Computed values

* HfSe₂ (hafnium diselenide), two-dimensional structure, bilayer, 180° twist, Se on top of Hf: PBE+D3(BJ) theoretical band gap 0.5 eV
* Cr1 Nb1 P4 Ta2 (No. 31), superlattice with 2/2 periodicity: PET-OMat-S (machine-learned potential) volume 15 Å³/atom
* BiScO₃ (bismuth scandate) (No. 160): PBEsol density 6.936 g/cm³, mean distance to the nearest neighbour 2.048 Å, lattice constant a 5.815 Å, lattice constant c 7.405 Å, mean distance from Sc to its 6 nearest neighbours 2.109 Å
* Ag2 Al1 Ga1 O4 (No. 164): PBE lattice constant a 2.976 Å, lattice constant c 12.45 Å, density 6.548 g/cm³, mean distance to the nearest neighbour 2.017 Å, mean distance from Ag to its 2 nearest neighbours 2.121 Å